Calculated properties

Within DD-RSH-CAM, a nickel-on-magnesium substitution in ordered Mg$_{0.75}$Cd$_{0.25}$Te (P$\bar{4}$3m) (alloy with an ordered atomic arrangement) (remark: spin-orbit coupling matters here, and is left out; less sure for a partly filled d or f shell; this method missed its lab check) is found to have a (0/-) charge transition level above the VBM of 3.19 eV and a (0/-) charge transition level below the CBM of 0.17 eV.
Within r²SCAN+rVV10, a free-standing Hf$_{0.5}$Zr$_{0.5}$O$_2$ slab (parent phase: tetragonal P42/nmc, orientation: (101), cation layers: 6) (indexed on a 3.6 × 3.6 × 5.2 Å cell, Hf and Zr in alternate planes, with 2 H2O taken up on each face, doped with 1 Sr for Hf and 1 O vacancy per 45 Å² cell, dopants in the outermost cation layer at the face with the higher vacuum level before doping) (remark: this method missed its lab check) is found to have a segregation energy relative to the film centre, negative if favourable of -1.584 eV per Sr.
An ordered monolayer of the phosphonic acid C12H27O3P (R-PO(OH)2 → RPO3H* + ½ H2, R = dodecyl) on clean RuAl(110) surface was studied in optB88-vdW on rev-vdW-DF2 geometries (remark: this kind of calculation missed its lab check; r2SCAN+rVV10's magnetism here may be an artefact), where its surface density that minimises the energy per molecule, of the two values 3.19 and 3.99 equals 3.19 molecules/nm².
bare Au(100) following chlorine adsorption, 11.9 × 10¹⁴ cm⁻² Cl added (lateral cell area of 1.34 nm²) was studied in r²SCAN+rVV10 (remark: a rebuilt layer, which a real surface needn't reach), where its Q$_{Bader}$ (mean) of added Cl bound to 1 Au equals -0.36 e and its mean Cl-Au bond length for added Cl bonded to 1 Au equals 2.289 Å.
Within RPBE//rev-vdW-DF2, the reaction Mo((CH3)3CN)2(N(CH3)2)* → Mo((CH3)3CN)(N(CH3)2)* + (CH3)3CN* on Si-terminated Mo5Si3(110) (remark: this method puts whole depositions too far uphill; a ligand is bound by another atom than usual) is found to have a Δ$_r$E for separately adsorbed species of -0.98 eV.
Within r²SCAN, an O atom (neighbours Ga at 1.92 Å (which has 5 O), In at 2.13 Å (6 O), In at 2.14 Å (6 O), In at 2.38 Å (6 O)) in In-Ga-O in the amorphous phase (In:Ga at. ratio 1:2) (undefected host, quenched structure no. 3) (remark: not checked against measurements; a learned potential made the glass) is found to have an initial-state O 1s core-level shift (CLS) from the mean O binding energy in the defect-free film of -0.30 eV.
The band of the bend of OH bonded to Si (the lower in wavenumber of 2 such; one mode per cell) at the reacting site after the step Ge-O-H* + Hf(NMe2)4 → Ge-O-Hf(NMe2)3* + HNMe2 (earlier: GeCl4 binds at O-H and loses Cl as HCl, then H2O replaces the grafted group's Cl with OH, releasing HCl (three times)) on α-cristobalite SiO$_2$(101) surface with 4.9 single silanol groups per nm² (lateral cell size 1.6 nm²) was studied in r²SCAN+rVV10 (remark: such values missed their lab check in r2SCAN+rVV10; the product may have lower forms), where its ν̃_harm equals 1034 cm-1 and its ω$_{harm}$ (D in place of H) equals 791 cm-1.
A surface Si atom (bonded to H and 3 Si; 1.4 Å below the adsorbate-free surface's top heavy atom) beside intact adsorbed MoOCl4 on H-covered Si(100)-p(2×1) with all dimers doubly occupied (one H per dimer Si) (0.85 nm⁻² coverage) was studied in r²SCAN on r²SCAN+rVV10 geometries (remark: partly dissociated, with a bond stretched by over 18%; at best metastable, as a reacted form is lower; a bond of the surface opens), where its Bader effective charge of silicon in the ground state equals 0.50 e and its Bader charge of Si with the core hole (hole charge included) equals -0.81 e.
Within LAK on r²SCAN geometries, α-Ga2O3 (R-3c) with Ta on 3.12% of the Ga sites (1.3×10²¹ cm⁻³) (periodic array of neutral dopants, at the undoped r2SCAN lattice, site symmetry 1, no spin-orbit coupling) (remark: the same calculation in HSE06 missed its lab check; another form is close in energy, and other methods may prefer it) is found to have a theoretical electron-induced band gap change in the pristine host (jellium model, equal carrier density) of -0.014 eV, an electron optical effective mass (undoped host, same electron concentration, jellium background) of 0.438 m_0 and a Drude plasma frequency of the pristine host with the same electron concentration and a uniform compensating background of 2.02 eV.
Within binary-encounter-Bethe (BEB) theory on Hartree-Fock orbitals with an ωB97M-V threshold, gaseous BMe2(tBu) (name: (tert-butyl)dimethylborane) (remark: not checked against measurements) is found to have a total electron-impact ionization cross section at 10 eV of 0.0369 Å², a total electron-impact ionization cross section at 12 eV of 0.346 Å², a total electron-impact ionization cross section at 15 eV of 1.63 Å², a total electron-impact ionization cross section at 20 eV of 5.85 Å², a total electron-impact ionization cross section at 30 eV of 12.1 Å² and a total electron-impact ionization cross section at 50 eV of 17.3 Å².
Within DD-RSH-CAM, an iridium-on-zinc substitution in ordered ZnSe$_{0.25}$S$_{0.75}$ (P$\bar{4}$3m) (alloy with an ordered atomic arrangement) (remark: a charge may not be stable) is found to have a lowest stable net charge of -2 e.
the dissociation of adsorbed HCHO into adsorbed CH$_2$ and O on CH$_2$CHCH$_2$-precovered Rh(111) (3.0 CH$_2$CHCH$_2$ per nm²) (simulation cell of 1.01 nm² in the surface plane) was studied in harmonic transition-state theory on r²SCAN+rVV10//rev-vdW-DF2 (remark: the same calculation in rev-vdW-DF2 missed its lab check on clean surfaces' barriers; any barrier to entering the layer is left out; the slab's lower magnetic state isn't used), where its log10 of the unblocked reaction probability per gas-surface encounter at 300 °C (no blocking by the layer) equals -2.0.
Within LAK with a full core hole on r²SCAN geometries, an O atom (of a hydroxyl; neighbours Ga at 1.91 Å (which has 4 O), Ga at 2.05 Å (6 O), Ga at 2.30 Å (6 O); H at 0.976 Å; 0.98 Å from the defect) at interstitial H (charge +1; as a hydroxyl; nearest metals Ga at 2.3 Å, Ga at 2.4 Å, Ga at 2.7 Å, Ga at 2.7 Å and Ga at 3.0 Å) in amorphous Ga2O3 (1 eV broadening, energy scale calibrated to ZnO's measured peak) (remark: such values missed their lab check; a learned potential made the glass) is found to have an O K-edge absorption onset at a cross section of 0.25 Mb of 534.43 eV, a normalized first moment of the O K-edge XAS spectrum over 528–548 eV of 539.72 eV, a photon energy of the 1st of 2 absorption maxima at the oxygen K edge of 536.2 eV and an energy of the 2nd of 2 peaks in the O K-edge XANES of 540.8 eV.
Within CCSD(T) with measured sublimation enthalpies, the reaction NiCp(NO)(g) → Ni(s) + 5/2 C2H2(g) + NO(g) is found to have a reaction enthalpy at 298 K of 5.38 eV.
Within ωB97M-V/SMD//B3LYP-D4, the first intermediate in the aqueous cleavage of the Ga-As bond of Ga(OH)2(H2O)-AsH2 (a cluster model of GaAs) by HF (1 further explicit water, etchant at 1 mol/L, a path on which the metal first binds the new group; at this point: with the bond whole and a new group other than water on the metal) is found to have a Ga–As(leaving group) Wiberg bond index of 0.98, a partial charge on the central Ga from IAO population analysis of 1.12 e, an intrinsic atomic orbital (IAO) charge of the departing arsenic of -0.11 e and a new-bond Ga–F Wiberg index of 0.55.
Within r²SCAN+rVV10//rev-vdW-DF2, the reaction Ni(iPr-amd)* → Ni* + iPr-amd* on Al-terminated NiAl(100) (iPr-amd: N,N'-diisopropylacetamidinate) (remark: the same calculation in rev-vdW-DF2 missed its lab check; no saddle was found on the path) is found to have a ΔE$_{max}$ of the proposed path vs. adsorbed reactant of 0.85 eV.